Simulation summary

Q: What does hybrid DFT (HSE06) give for In₄GeS₄ (Pa3̄)?
A: The theoretical direct band gap is 2.01 eV, the theoretical band gap in the presence of spin-orbit coupling is 1.96 eV, the density ρ is 4.66 g/cm³ and the energy above the convex hull of competing phases is -9 meV per atom.

Q: What does r2SCAN+rVV10 give for RaNbO3 (Cmcm) (no spin)?
A: The formation energy is -3.05 eV/atom.

Task: estimate the DFT (r2SCAN) result for the (100) surface of Fe₈Ga (I4/mmm).
Answer: surface energy σ 2.23 J m-2

Task: estimate the r2SCAN+U+rVV10 result for LiTiV₂F₁₅ (R3c).
Answer: incompressibility 21 GPa

Task: estimate the r2SCAN, against HSE06's band edges result for a copper interstitial defect in Sc₂MoO₆ (P4₂/mnm).
Answer: donor transition level below the conduction band minimum 0.59 eV and depth of the deepest CTL from the closest band edge 0.87 eV

Q: What does DFT (r2SCAN) give for the (114) surface of Mn₅SiB₂ (I4/mcm)?
A: The surface energy σ is 2.38 J m-2.

Q: What does the free ion's multiplets give for NdAsO₄ (P2₁/c)?
A: The free-ion μ_eff of the f ion at 300 K is 3.7 Bohr magnetons.

Q: What does DFT (r2SCAN) give for PdZrTe (P4/nmm)?
A: The shear modulus is 22 GPa and the modulus of elasticity in tension is 61 GPa.

Q: What does DFT (r2SCAN) give for MoSn16Ge8Si7 (P-4)?
A: The shear modulus is 34 GPa and the modulus of elasticity in tension is 86 GPa.

Q: What does r2SCAN+rVV10 give for Bi₈Se₉ (R3̄m)?
A: The shear modulus is 20 GPa and the modulus of elasticity in tension is 50 GPa.

Q: What does r2SCAN+rVV10 give for Cs₃In₂AlTe₆ (I4/mcm)?
A: The net spin moment is 0.00 μB per atom.

Task: estimate the hybrid DFT (HSE06) result for LiLa₂SbO₆ (P2₁/c).
Answer: theoretical bandgap energy 6.00 eV

Q: What does r2SCAN+rVV10 give for kesterite-type Cu₂ZnGeTe₄?
A: The atomic volume is 26.8 Å³/atom.

Task: estimate the DFT (r2SCAN) result for Cs₅In(CN₂)₃ (P1).
Answer: formation energy -0.47 eV/atom

Q: What does DFT (r2SCAN) give for BaSrV₄N₈ (P3̄1m)?
A: The shear modulus is 47 GPa and the modulus of elasticity in tension is 122 GPa.

Q: What does DFT (LDA) give for the (001) surface of Ir₆BeGa₄Al (P4mm)?
A: The surface energy σ is 2.01 J m-2.